Calculated properties

Formula & Space group & System & Theory & Remark & Result \\
\hline
lanthanum- and hydrogen-doped tetragonal ZrO$_2$ (space group P42/nmc) with La on 6.25% of the cation sites and H on 3.12% of the anion sites & - & fully relaxed, single Zr$_{30}$La$_2$O$_{62}$H$_2$ SQS & DFT (PBEsol) & the same calculation in r2SCAN+rVV10 missed its lab check & ε$_r$^S (static, mean) 52.8; lowest principal static dielectric constant at constant strain 22.3; ε$_2$^S (static, ε$_1$^S ≤ ε$_2$^S ≤ ε$_3$^S, principal values) 62.5; highest principal static relative permittivity at constant strain 73.6 \\
OsLa$_3$ & Pnma & r²SCAN geometry, c < a < b setting & r2SCAN with spin–orbit coupling & - & product of bulk resistivity and electron mean free path for current along a, with constant mean free path 48.3 ×10⁻¹⁶ Ω m²; ρ₀λ product along b (constant mean free path approximation) 36.3 ×10⁻¹⁶ Ω m²; ρ₀λ product along c (constant mean free path approximation) 60.1 ×10⁻¹⁶ Ω m²; ρλ (constant λ, from direction-averaged σ) 46.2 ×10⁻¹⁶ Ω m² \\
low-density SiO$_2$ glass & - & one CO2 molecule, at the bottleneck of one simulation cell, centered 3.01 Å from the nearest atom of the unperturbed glass, shortest guest–host contact C···O 3.00 Å & transition-state theory on r2SCAN+rVV10 & not checked against measurements; the glass is a bond-switching model; may hold only below about 10^4 Pa; what the saddle joins is unconfirmed; a lower path may be missing; the top is approximate, as no saddle converged; uncertain by an order of magnitude or more; a real film may be far more permeable & log₁₀[P/(mol m⁻¹ s⁻¹ Pa⁻¹)] (that cell, dilute gas, 25 °C) -9.9 \\
the gas-phase dissociation SiEtCl3⁺ → SiCl3⁺ + C2H5 & - & - & ωB97M-V//ωB97X-D3(BJ) & not checked against measurements & 0 K dissociation energy 1.55 eV \\
Cu(111) (clean surface) & - & reaction Hf(NMe2)4 → Hf(NMe2)3* + NMe2* (Hf(NMe2)4 = tetrakis(dimethylamido)hafnium) at a full inhibitor layer of butylamine (bound by BuNH2 → C4H10N* + ½ H2; 6.1 per nm²), less one molecule per cell,, at a gas pressure of 10 Pa, in a 1.48 nm² simulation cell & transition-state theory on r2SCAN+rVV10 & not checked against measurements; a surface atom is drawn up, over an unknown barrier; from a constrained structure, not a true saddle; the inhibitors move aside, over an unknown barrier; with estimated vibrations & log10 of the prefactor of the reaction from the adsorbed state in s⁻¹ at 250 °C 9.9; log10 of the surface reaction rate constant relative to the adsorbed state, k in s⁻¹, T = 250 °C -28.9 \\
adsorbed CO$_2$ on Sc–Si-terminated ScSi(010) (lattice constants ordered c < a < b) & - & - & detailed balance with unit sticking on RPBE//rev-vdW-DF2 & the same calculation in rev-vdW-DF2 missed its lab check on binding energies; the program warned about an electronic state & log10(k$_{des}$/s⁻¹) at 200 °C 1.8; log10(k$_{des}$/s⁻¹) at 300 °C 4.4; log10(k$_{des}$/s⁻¹) at 400 °C 6.1 \\
sinoite (Si$_2$N$_2$O) & - & nitrogen–fluorine defect pair ($\mathrm{N_{O}}$–$\mathrm{F_{O}}$), charge 0, Cs symmetry, local vibrational mode: the 2nd highest of 2, in a phonon gap & RPBE at r2SCAN's lattice & its lab check passed, but had no case like this; may lie within the host's longitudinal optical band & harmonic vibrational wavenumber 795 cm-1 \\
gaseous SnFBr2⁻ & - & singlet, anion of: dibromofluorotin & ωB97X-D3(BJ) & - & Sn–F distance 1.986 angstrom; distance from the tin centre to a ligand bromine atom 2.612 angstrom; bond angle ∠(Br–Sn–Br) 97 degrees; ∠Br–Sn–F 95 degrees \\
the gas-phase reaction Co(EtCp)2 → Co(EtCp) + EtCp & - & - & a collision-limit estimate on PBE0-D3(BJ) with Lindemann falloff & not checked against measurements; a ground state's spin is unsure & log k upper limit (base 10, k in s⁻¹) at 300 °C and 100 Pa N$_2$ -10.3 \\
InP & - & phosphorus-site nitrogen ($\mathrm{N_{P}}$), charge 0, Td symmetry, local vibrational mode: the only one, 3-fold degenerate & PBEsol at r2SCAN's lattice & - & harmonic vibrational frequency (64-site supercell, single k-point) 430 cm-1 \\
wurtzite GaN containing 16.7 at.% indium relative to total cations & - & fully relaxed, single Ga$_{40}$In$_8$N$_{48}$ SQS & r2SCAN+rVV10 & - & mean Bader charge on Ga atoms 1.66 e; mean Bader charge on In atoms 1.57 e; mean Bader charge on N atoms -1.65 e \\
one K atom on free-standing monolayer 1H-MoSe2 with one Mo vacancy & - & where it lands, in a periodic sheet of 80 atoms & r2SCAN+rVV10 & - & E$_{HOMO}$ − E$_{vac}$ (atom side) -4.33 eV; LUMO energy relative to the vacuum level on the atom's side -4.00 eV \\
Sb in place of one Rh atom 4.5 Å below the stepped Rh(211) surface & - & - & rev-vdW-DF2 & this method missed its lab check on pure metals & substitution energy of Sb for Rh (Sb referenced to gas-phase SbH$_3$ minus 3/2 H$_2$, Rh to solid Rh) -1.59 eV \\
beta-Si$_3$N$_4$ & - & nitrogen-site phosphorus ($\mathrm{P_{N}}$), charge -1, spin 1/2, on the N site with 3 Si at a mean 1.74 Å, about C1 symmetry, nucleus: Si with 4 N at 1.71 to 1.73 Å, 4.77 Å from the atom with the most spin & HSE06 hybrid DFT & this charge is never the stable one; the isotropic part lacks core polarization & A$_{iso}$(²⁹Si) -72.1 MHz; A$_{dip}$(²⁹Si) (A∥ = A$_{iso}$ + 2A_dip) -3.44 MHz \\
one Ar atom on free-standing monolayer h-BN with a four-atom hole (one N and its three neighbours) whose 6 rim atoms are replaced by O & - & - & rev-vdW-DF2 on r2SCAN+rVV10 geometries & r2SCAN+rVV10 missed its lab check on the few such cases measured & energy of the physisorbed state relative to the separated adsorbate and surface -0.111 eV \\
Co + Tc system (two neutral atoms in free space) & - & lowest-energy electronic solution found, head-on encounter, energy as E$_{CM}$ & scalar-relativistic CCSD(T) & not checked against measurements & closest-approach distance at 100 eV 1.006 angstrom; closest-approach distance at 300 eV 0.800 angstrom; closest-approach distance at 1000 eV 0.601 angstrom; closest-approach distance at 3000 eV 0.4228 angstrom \\
the aqueous cleavage of the Si-N bond of Si(NH2)2F-NH2 (a cluster model of silicon nitride) by water & - & 3 further explicit waters, in pure water, associative path & r2SCAN-D4/SMD//B3LYP-D4 & this method missed its lab check & Gibbs free energy of association of the separated reactants into the reactant complex at 25 °C 11.7 kJ/mol; first transition-state free energy referenced to the reactants at infinite separation (silicon–oxygen bond formation, 25 °C) 35.7 kJ/mol; ΔG(INT1, adduct) at 25 °C relative to separated reactants 33.3 kJ/mol; free energy of the second transition state (3 hydrogen transfers) with respect to the isolated reactants at 25 °C 41.9 kJ/mol; G(INT2, adduct) − G(separated reactants) at 25 °C -33.0 kJ/mol; TS3 free energy vs. free reactants (Si-N bond rupture, 25 °C) -9.0 kJ/mol \\
short-circuited Ru(0001)/Hf$_{0.5}$Zr$_{0.5}$O$_2$(001)/Ru(0001) capacitor with a monoclinic (P21/c) film & - & 8 cation planes thick, ordered alloy, clamped to the polar phase's lattice, twofold axis a along the polar phase's long axis, hcp Ru strained to fit the film, abrupt single-domain model & LDA on r2SCAN+rVV10 geometries & not checked against measurements; the electrode is strained by up to 5.9% & relative energy E$_{rel}$ (reference: same electrode/film/electrode stack with a polar film) -26 meV per formula unit; part of the energy relative to the polar capacitor that comes from the two interfaces and the field 0.15 J/m² \\
H-doped Ir Σ5 (310)[001] symmetric tilt grain boundary (fcc) & - & 1 solute atom per 0.94 nm² & r2SCAN meta-GGA & only its sign was checked against measurements & solute-induced change in the work of separation per solute atom in the Rice-Wang model, lowest-energy site on either fracture surface (negative = embrittling) -1.05 eV; change in ideal work of separation per area, solute in its most stable free-surface site on either side -0.18 J m⁻² \\
3C-SiC & F-43m & Co on Si's site, in its lowest form at each charge & HSE06 hybrid DFT & not checked against measurements & relaxation volume in charge state 0 1.2 Å3; minimum dE_f/dε over defect orientations for biaxial tensile strain in the (001) plane, charge state 0 -68 meV/%; (dE_f/dε_∥)_max over orientations, (001) biaxial strain, tension positive, q = 0 67 meV/%; minimum ∂E$_{form}$/∂ε over orientations, uniaxial tension along [110] with lateral relaxation, charge state 0 -36 meV/%; highest slope of formation energy vs. tensile strain among defect orientations, uniaxial stress along [110], charge 0 35 meV/% \\
Cu_6 on single-layer MoTe$_2$ & - & lowest-energy 2D structure, lying flat & r2SCAN+rVV10 & - & closest Cu···Cu contact within the cluster 2.36 angstrom; min. distance to a surface tellurium atom 2.54 angstrom; cluster net charge from Bader analysis 0.09 e; net spin magnetisation of the cluster by Hirshfeld partitioning 0.0 Bohr magnetons; adhesion energy of the cluster to the support, without cluster relaxation energy (positive = attractive) 3.56 eV \\
the aqueous equilibrium [TaF4(OH)(H2O)] ⇌ [TaF4(OH)2]⁻ + H⁺ & - & - & DLPNO-CCSD(T)/CBS//B3LYP-D4 plus ωB97M-V/SMD solvation with no outer waters and a literature proton hydration energy & the same calculation in ωB97M-V/SMD missed its lab check; the method's mean absolute error on like measurements is 4.4 log units & −log₁₀ K$_a$ (T = 25 °C) -1.3 \\
the gas-phase dissociative electron attachment e⁻ + In(allyl)Me → In(allyl)⁻ + CH3 & - & - & CCSD(T)//ωB97X-D3(BJ) & not checked against measurements & thermochemical reaction threshold ΔE(0 K) 0.61 eV \\
gaseous Cd2I4 in the saturated vapor over solid CdI2 & - & layered structure, space group P-3m1, 1 formula unit per primitive cell & r2SCAN+rVV10//rev-vdW-DF2 & the same calculation in rev-vdW-DF2 missed its lab check on differences between like compounds; melting and decomposition are ignored & mole fraction at the temperature giving a vapor pressure of 1 Torr 0.017 \\